Calculations on the reaction Si3H8(g) → Si3H7* + H* (dissociative adsorption) at two bonded surface atoms (bare Si and bare Si) on otherwise H-passivated Si(110) surface (computational cell spanning 1.25 nm^2) with transition-state theory on r2SCAN+rVV10 (remark: this method missed its lab check on barriers) yield a lg(r/s⁻¹) per vacant site for reaction from the gas phase at 400 °C and 1 Torr of 1.3, a lg(r/s⁻¹) per vacant site for reaction from the gas phase at 600 °C and 1 Torr of 1.1, a lg(r/s⁻¹) per vacant site for reaction from the gas phase at 800 °C and 1 Torr of 1.0, a lg(r/s⁻¹) per vacant site for reaction from the gas phase at 1000 °C and 1 Torr of 0.9, a log10 of the rate constant (s⁻¹) for reaction from the adsorbed state at 400 °C of 9.2 and a log10 of the rate constant (s⁻¹) for reaction from the adsorbed state at 600 °C of 9.8.

With transition-state theory on r2SCAN+rVV10, we obtain for the etch step (*O)3Si(OH) + HF(g) → (*O)3SiF + H2O(g) (HF replacing OH) on α-quartz SiO2(10-10) with 7.6 vicinal silanols per nm² (1.31 nm² cell) (remark: this method missed its lab check on barriers) a log10 of the rate of passage through the TS in s⁻¹ per free site from the gas-phase reactant at 1 Torr and 250 °C of -2.8, a log10 of the rate of passage through the TS in s⁻¹ per free site from the gas-phase reactant at 1 Torr and 600 °C of -0.8, a log10 of the rate constant in s⁻¹ for reaction from the adsorbed state at 25 °C of -7.0, a log10 of the rate constant in s⁻¹ for reaction from the adsorbed state at 250 °C of 1.3 and a log10 of the rate constant in s⁻¹ for reaction from the adsorbed state at 600 °C of 5.8.